Task: estimate the r2SCAN+rVV10 result for the etch step (*O)SiCl3 + HF(g) → *OH + SiCl3F(g) (HF breaking the last Si-O back bond; once the site has reacted with 2 HCl) on OH-terminated amorphous SiO2 (4.1 OH nm⁻²) (attack on the 1.61 Å bond of the Si with pre-reaction bonds to O (1.61 Å) and Cl (2.01, 2.03, 2.04 Å), in a cell of 1.45 nm²) (remark: this method missed its lab check on barriers; one patch of a glass that a learned potential made; one site of one small amorphous model; the surface is metastable, as it has a lower form).
Answer: Ea (from the adsorbed state) 1.35 eV, energy of the transition state with respect to the infinitely separated reactants 0.70 eV and reverse barrier from the adsorbed products 1.13 eV

Task: estimate the rev-vdW-DF2//r2SCAN+rVV10 result for the reaction PH3(g) → PH2* + H* (dissociative adsorption) at the two atoms of one dimer (bare Si and bare Si) on clean Si(001)-(2×1) under −3.0% biaxial strain (2.22 nm² supercell) (remark: r2SCAN+rVV10 missed its lab check on barriers).
Answer: Ea from the adsorbed state 0.75 eV, ETS − E(separated reactants) -0.38 eV and energy barrier of the reverse step 1.69 eV